Simulation summary

[PET-OMat-S (machine-learned potential)] Pd3In2 (space group P-3m1): cell volume per atom = 19.6 Å^3/atom
[DFT (r2SCAN)] ScSbLa2O6 (space group R3): formation enthalpy = -3.13 eV per atom
[r2SCAN+rVV10] Sn5Ge3O8 (space group P4mm), -0.75% biaxial strain in the (001) plane: unit-cell parameter a = 3.685 Å, cell length c = 18.50 Å, density = 6.208 g/cm³, mean nearest-neighbor separation = 2.136 Å, smallest first-neighbour distance of tin = 2.190 Å, longest Sn–neighbour distance in the first coordination sphere = 2.197 Å
[GW (G0W0@HSE06)] Zn2Sb2O7 (space group C2/m), [001] axis strained uniaxially by +2.4%: calculated minimum direct band gap = 4.497 eV
[DFT (PBEsol)] Hf2P3 (space group Cmcm): reflectivity at 589 nm = 49.92 %, n at 589 nm = 3.406, absorption index k at 589 nm = 2.792, n at 193 nm = 1.894, absorption index k at 193 nm = 2.584
[DFT (PBEsol)] Ag7Cd (space group Fmmm): bulk modulus B0 = 114 GPa
[DFT (r2SCAN)] RbMg4PAs2 (space group P4/mmm), using the CsMg4PAs2 cell parameters: bulk modulus B0 = 26 GPa
[TASK] Mg5BeNiO8 (space group Immm): electron effective mass = 1.09 m0
[r2SCAN+D3(BJ)] C3H3IN2O3 (space group P21/m), at 3 GPa (remark: without LO-TO splitting): top zone-centre optical mode = 3228 cm⁻¹
[DFT-LDA] C9H7As3 (space group P-1) (remark: doubtful: it includes the strain energy of another functional's geometry): formation enthalpy = 0.41 eV per atom
[PBEsol+SOC] AuCrS2 (space group P2/c) (remark: not the ground state): magnetic moment per atom = 0.75 μ_B/atom
[DD-r2SCANH] Cu4Al2InBS8 (space group C2), -0.5% biaxial strain parallel to (001): calculated electronic band gap = 2.75 eV
[N12] Cs4TiVF10 (space group C2/m): largest on-site spin moment = 2.085 μ_B
[DFT (PBEsol)] Co2Sb3 (space group R-3c): DOS within ~0.2 eV of EF = 0.810 states/eV per atom
[DFT (r2SCAN)] BaPbTe2 (space group P4/mmm): density = 6.268 g/cm³, mean nearest-neighbor separation = 3.409 Å, unit-cell parameter a = 4.821 Å, cell length c = 6.838 Å, mean Pb-site bond distance (CN = 6) = 3.412 Å
[MACE-MPA-0 (machine-learned potential)] Cs2TlCrF6 (space group Fm-3m): arithmetic mean of the Voigt and Reuss shear moduli = 13.35 GPa, Hill-averaged Young's modulus = 34.64 GPa, second-order elastic constant C11 = 60.36 GPa, second-order elastic constant C12 = 12.52 GPa, second-order elastic constant C44 = 8.84 GPa, VRH Poisson's ratio = 0.297